Simulation summary

Au4SiSe4 (Pban) by r2SCAN+rVV10 -> volume 27 Å³/atom
CdSnN2 (cadmium tin nitride) (Pna21) by HSE06 -> calculated band gap 0.8 eV
Ti3GeO8 (P-4m2) by r2SCAN+U -> shear modulus 60 GPa, Young's modulus 164 GPa
CuBe3AlO5 (copper beryllium aluminum oxide) (P63mc) by r2SCAN -> net magnetic moment 0.0 μB/atom
W4IrC3 (tungsten iridium carbide) (P-6m2) by time-dependent r2SCAN -> main peak of electron energy loss by TDDFT 28.1 eV
NbF4 (niobium fluoride) (I4/mmm) by r2SCAN+rVV10 -> calculated band gap 0.9 eV
MgInAlS4 (magnesium indium aluminum sulfide) (Imma) by r2SCAN+rVV10 -> formation energy -1.2 eV/atom
Zr6N5 (zirconium nitride) (C2/m), (10-1) surface plane by r2SCAN -> work function 2.7 eV
MgAlAsSe (R3m) by HSE06 with spin-orbit coupling where it matters, at 300 K -> density-of-states mass of the holes in HSE06 0.75 mₑ
YSiS (P3m1) by PBEsol -> density 4.06 g/cm³, energy above competing phases 41 meV/atom, states at Fermi level 0.32 per eV per atom
Cu3TaTe2Se2 (F-43m), temperature: 300 by Boltzmann equation in PET-MAD, on a structure that the potential relaxed and DFT didn't -> share of the lattice thermal conductivity that is tunnelling between modes at 300 K by the Boltzmann equation in a learned potential 2.30 %, share of the heat-carrying phonons' scattering that is by four-phonon collisions at 300 K by the Boltzmann equation in a learned potential 10.0 %, free path beyond which half of the heat is carried at 300 K by the Boltzmann equation in a learned potential 129.7 nm, lattice thermal conductivity along a at 300 K by the Boltzmann equation in a learned potential 4.54 W/(m K), lattice thermal conductivity along b at 300 K by the Boltzmann equation in a learned potential 4.54 W/(m K), lattice thermal conductivity along c at 300 K by the Boltzmann equation in a learned potential 4.54 W/(m K)
ordered Hg0.5Cd0.5Te (P-4m2) by r2SCAN+rVV10 -> calculated Kane energy of the transition across the least direct gap 11.29 eV
Ba4PtSb2 (I-42d), (103) surface by r2SCAN+rVV10 (remark: may be polar) -> surface energy 0.6 J/m2
ordered Hf0.5Zr0.5O2 (P-1) by r2SCAN -> shear modulus 98 GPa, Young's modulus 251 GPa
TlInSe2 (thallium indium selenide) (R-3m), temperature: 600, bands: hse06, carriers: electrons, doping: 19 by r2SCAN's bands fitted to HSE06's (with spin-orbit coupling) -> band gap of the bands used, in HSE06 with spin-orbit coupling 0.34 eV
Ra8Hg4Sn3Bi intermetallic (Pm-3m) by r2SCAN -> logarithmic mean energy of the phonons that couple in r2SCAN 5.3 meV, product of λ and the phonons' mean square energy 11 meV²
MgCu2Ga intermetallic (P63/mmc) by r2SCAN -> bulk modulus 97 GPa
Ca4In2O (I41/amd) by r2SCAN, with independent particles -> film's extinction coefficient k at 193 nm 1.50, film's refractive index n at 193 nm 1.02, thickness for an optical density of 3 at 193 nm 75 nm
MgInBr3 (magnesium indium bromide) (Pnma) by HSE06 -> calculated least direct gap 2.88 eV
BaLu2O4 (barium lutetium oxide) (Pnma) by TASK -> calculated excess of the least direct gap over the band gap in TASK 0.00 eV
Tc2CuIn8 (P4/mmm) by PBEsol with the coupling to phonons -> Sommerfeld coefficient γ 34.89 mJ/(mol K²)
ZnTeO3 (Pnma) by r2SCANh, of the electrons alone, at long wavelengths -> birefringence 0.162, refractive index 2.154
GaAl2As3 (gallium aluminum arsenide) (Imm2), (011) surface plane by r2SCAN (remark: may be polar) -> surface energy 1.0 J/m2
Mg2Os4Si5 (magnesium osmium silicide) (Ibam) by r2SCAN -> spin polarisation of the current, negative for the minority spin 0.00 %, lowest plasma frequency of any direction 0.38 eV, highest plasma frequency of any direction 0.63 eV, resistivity times mean free path 282.4 10⁻¹⁶ Ω m², resistivity times mean free path, along the best axis 216.5 10⁻¹⁶ Ω m², resistivity times mean free path, along the worst axis 472.6 10⁻¹⁶ Ω m²
ScRu4B4 (scandium ruthenium boride) (I41/acd) by r2SCAN -> bulk modulus 265 GPa
ZrMo2N4 (zirconium molybdenum nitride) (Cc), (22-1) surface plane by r2SCAN (remark: may be polar) -> surface energy 2.6 J/m2
ThVN3 (thorium vanadium nitride) (R3c), (11-20) surface plane by r2SCAN -> surface energy 1.4 J/m2
SiS (Cmc21) by r2SCAN+D4 -> bulk modulus 30 GPa
PtCu3 intermetallic (Pm-3m), (111) surface plane by r2SCAN -> work function 5.0 eV
chalcopyrite LiGaTe2 (I-42d) by DD-RSH-CAM with spin-orbit coupling -> calculated excess of the least direct gap over the band gap by DD-RSH-CAM 0.19 eV
NF3 (P213) by HSE06 -> calculated least direct gap 9.15 eV
Y2MgHfO6 (yttrium magnesium hafnium oxide) (P21/c) by r2SCAN -> static dielectric constant 22